Task: estimate the harmonic transition-state theory on rev-vdW-DF2 result for NO* dissociation to N* and O* on the Rh(111) surface (remark: this method missed its lab check on barriers).
Answer: log10 k_f(200 °C) in s⁻¹ -2.9, log10 k_f(300 °C) in s⁻¹ -0.2, log10 k_f(400 °C) in s⁻¹ 1.8 and log10 of the reverse rate coefficient in s⁻¹ per surface site at 300 °C, for unit coverages of the reacting species -8.3

Task: estimate the harmonic transition-state theory on RPBE//rev-vdW-DF2 result for the surface reaction CCHCCHCHO(ads) + O(ads) → CCHCCHCO(ads) + OH(ads) on Ru(0001).
Answer: log10 of the forward reaction rate per site in s⁻¹ at unit coverages and 200 °C -3.0, log10 of the forward reaction rate per site in s⁻¹ at unit coverages and 300 °C -0.2, log10 of the forward reaction rate per site in s⁻¹ at unit coverages and 400 °C 1.8 and log10 of the reverse rate coefficient in s⁻¹ per surface site at 300 °C, for unit coverages of the reacting species 2.5

Q: What does harmonic transition-state theory on optB88-vdW//rev-vdW-DF2 give for the loss of one Br atom from adsorbed Al(CH3)3Br to the Mo(110) surface, leaving Al(CH3)3* and Br* (remark: the same calculation in rev-vdW-DF2 missed its lab check on barriers; an adsorbate has partly split; a pose with a barely broken bond is lower; the path may rise further; only an estimate, as no saddle converged; further bonds break past the saddle)?
A: The log10 k_f(200 °C) in s⁻¹ is 11.8, the log10 k_f(300 °C) in s⁻¹ is 11.8 and the log10 k_f(400 °C) in s⁻¹ is 11.9.

Q: What does harmonic transition-state theory on RPBE//rev-vdW-DF2 give for Mo((CH3)3CNH)(NH2)* dissociation to Mo(NH2)* + (CH3)3CNH* on β-Mo2N(001) (Mo/N-terminated) (remark: the program warned about an electronic state)?
A: The log10 k_f(200 °C) in s⁻¹ is -0.2, the log10 k_f(300 °C) in s⁻¹ is 2.1 and the log10 k_f(400 °C) in s⁻¹ is 3.7.

Task: estimate the harmonic transition-state theory on r²SCAN+rVV10//rev-vdW-DF2 result for the reaction BC* → B* + C* on Ru/Si-terminated CsCl-type RuSi(110) (remark: the same calculation in rev-vdW-DF2 missed its lab check on barriers; the surface itself rearranges).
Answer: log10 k_f(200 °C) in s⁻¹ 0.5, log10 k_f(300 °C) in s⁻¹ 2.7 and log10 k_f(400 °C) in s⁻¹ 4.3

Q: What does harmonic transition-state theory on RPBE//rev-vdW-DF2 give for the reaction CuI* + H* → Cu* + HI* on Al-terminated θ-CuAl2(001) (remark: a lower path, on which other bonds change too, may exist; only an estimate, as no saddle converged)?
A: The log10 of the forward reaction rate per site in s⁻¹ at unit coverages and 200 °C is -5.5, the log10 of the forward reaction rate per site in s⁻¹ at unit coverages and 300 °C is -2.3 and the log10 of the forward reaction rate per site in s⁻¹ at unit coverages and 400 °C is 0.0.

Q: What does harmonic transition-state theory on r²SCAN+rVV10//rev-vdW-DF2 give for the reaction cyclo[CH2CHCHCHCHCH]* → C6H6* + H* on Si-terminated C49-TiSi2(021) (axes a < c < b) (remark: the same calculation in rev-vdW-DF2 missed its lab check on barriers; the surface itself rearranges)?
A: The log10 k_f(200 °C) in s⁻¹ is 3.1, the log10 k_f(300 °C) in s⁻¹ is 5.2 and the log10 k_f(400 °C) in s⁻¹ is 6.6.

Q: What does harmonic transition-state theory on rev-vdW-DF2 give for the reaction Ti(N(CH3)2)2CpN* + H* → Ti(N(CH3)2)CpN* + HN(CH3)2* on N/Ti-terminated TiN(100) (remark: this method missed its lab check on barriers)?
A: The log10 of the forward reaction rate per site in s⁻¹ at unit coverages and 200 °C is 3.7, the log10 of the forward reaction rate per site in s⁻¹ at unit coverages and 300 °C is 5.4, the log10 of the forward reaction rate per site in s⁻¹ at unit coverages and 400 °C is 6.6 and the log10 of the reverse rate coefficient in s⁻¹ per surface site at 300 °C, for unit coverages of the reacting species is -4.1.

Task: estimate the harmonic transition-state theory on RPBE//rev-vdW-DF2 result for the reaction Ni(C2H5)Cl* → NiCl* + C2H5* on Al/Ni-terminated NiAl(110).
Answer: log10 k_f(200 °C) in s⁻¹ 4.6, log10 k_f(300 °C) in s⁻¹ 5.9, log10 k_f(400 °C) in s⁻¹ 6.8 and log10 of the reverse rate coefficient in s⁻¹ per surface site at 300 °C, for unit coverages of the reacting species 9.4

Q: What does harmonic transition-state theory on rev-vdW-DF2 give for the decomposition of chemisorbed or physisorbed SiHCl2 to surface-bound SiHCl and Cl on Co/Si-terminated CoSi(100) (remark: this method missed its lab check on barriers)?
A: The log10 k_f(200 °C) in s⁻¹ is 10.7, the log10 k_f(300 °C) in s⁻¹ is 11.1, the log10 k_f(400 °C) in s⁻¹ is 11.3 and the log10 of the reverse rate coefficient in s⁻¹ per surface site at 300 °C, for unit coverages of the reacting species is 12.0.

Q: What does harmonic transition-state theory on rev-vdW-DF2 give for the loss of one H atom from adsorbed CH3NCH to the Ir(111) surface, leaving CH2NCH* and H* (remark: this method missed its lab check on barriers)?
A: The log10 k_f(200 °C) in s⁻¹ is 5.1, the log10 k_f(300 °C) in s⁻¹ is 6.4, the log10 k_f(400 °C) in s⁻¹ is 7.3 and the log10 of the reverse rate coefficient in s⁻¹ per surface site at 300 °C, for unit coverages of the reacting species is 7.3.

Task: estimate the harmonic transition-state theory on r²SCAN+rVV10//rev-vdW-DF2 result for the reaction Ti(CH3CH(CH3)O)3(CH3C(CH3)O)* → Ti(CH3CH(CH3)O)3* + CH3C(CH3)O* on Al-terminated γ-TiAl(110) (remark: the same calculation in rev-vdW-DF2 missed its lab check on barriers; the barrier may be too low, as DFT didn't follow the whole path; the slab's lower magnetic state isn't used).
Answer: log10 k_f(200 °C) in s⁻¹ 0.9, log10 k_f(300 °C) in s⁻¹ 3.2, log10 k_f(400 °C) in s⁻¹ 4.7 and log10 of the reverse rate coefficient in s⁻¹ per surface site at 300 °C, for unit coverages of the reacting species 2.2

Task: estimate the harmonic transition-state theory on r²SCAN+rVV10//rev-vdW-DF2 result for I atom transfer from adsorbed SiI3CH3 to the Si-terminated (112) surface of tetragonal MoSi2, leaving SiI2CH3* (remark: the same calculation in rev-vdW-DF2 missed its lab check on barriers).
Answer: log10 k_f(200 °C) in s⁻¹ 8.4, log10 k_f(300 °C) in s⁻¹ 9.3, log10 k_f(400 °C) in s⁻¹ 9.9, log10 of the reverse rate coefficient in s⁻¹ per surface site at 300 °C, for unit coverages of the reacting species -5.0 and log10 of the reactive sticking coefficient at 300 °C -1.6

Q: What does harmonic transition-state theory on r²SCAN+rVV10//rev-vdW-DF2 give for the reaction Al(CH3CH(CH3)O)(N(CH3)2)2* → Al(CH3CH(CH3)O)(N(CH3)2)* + N(CH3)2* on Al-terminated Al3Ti(110) (remark: the same calculation in rev-vdW-DF2 missed its lab check on barriers)?
A: The log10 k_f(200 °C) in s⁻¹ is 6.5, the log10 k_f(300 °C) in s⁻¹ is 7.8, the log10 k_f(400 °C) in s⁻¹ is 8.7, the log10 of the reverse rate coefficient in s⁻¹ per surface site at 300 °C, for unit coverages of the reacting species is 6.1 and the log10 of the reactive sticking coefficient at 300 °C is 0.0.

Q: What does harmonic transition-state theory on rev-vdW-DF2 give for cyclo[CH2CHCHCHCHCHCHCH]* → cyclo[CCHCH2CHCHCHCHCH]* + H* on Cu(111) (remark: this method missed its lab check on barriers)?
A: The log10 k_f(200 °C) in s⁻¹ is -0.7, the log10 k_f(300 °C) in s⁻¹ is 1.8, the log10 k_f(400 °C) in s⁻¹ is 3.6 and the log10 of the reverse rate coefficient in s⁻¹ per surface site at 300 °C, for unit coverages of the reacting species is 7.8.

Q: What does harmonic transition-state theory on optB88-vdW//rev-vdW-DF2 give for CNH2_ads → CNH_ads + H_ads on silicon-terminated CoSi2(111) (remark: the same calculation in rev-vdW-DF2 missed its lab check on barriers)?
A: The log10 k_f(200 °C) in s⁻¹ is 2.5, the log10 k_f(300 °C) in s⁻¹ is 4.3, the log10 k_f(400 °C) in s⁻¹ is 5.6 and the log10 of the reverse rate coefficient in s⁻¹ per surface site at 300 °C, for unit coverages of the reacting species is 2.9.